{"formula": "NaMn3O6", "sg": "#12", "xc": "DFT (PBEsol)", "volume [Å³ per atom]": 11.7}
{"formula": "URuB4", "sg": "#65", "case": "V_B^{×} center (site 2 of 3), 24-site supercell", "xc": "DFT (r2SCAN)", "density of states within about 0.4 eV of the Fermi level [states/eV per atom]": 0.617, "spin polarisation near the Fermi level [%]": 46.75, "net spin moment of the cell [μB]": 6.85, "largest spin moment on one atom [μB]": 1.510}